- Se-substitutional Ru in freestanding ML 2H-WSe2: r²SCAN+rVV10 (remark: not checked against measurements) formation energy when neutral (from hcp Ru and solid Se) 4.59 eV
- CH_S defect in free-standing single-layer 2H-MoS2: rev-vdW-DF2 (remark: a carrier spreads over the cell; a lower bound, as the guest's own compounds aren't counted; not checked against measurements) formation energy of the defect in its neutral state, Mo-rich, with C from graphite and H from H2 gas 1.38 eV, formation energy of the defect in its neutral state, S-rich, with C from graphite and H from H2 gas 2.71 eV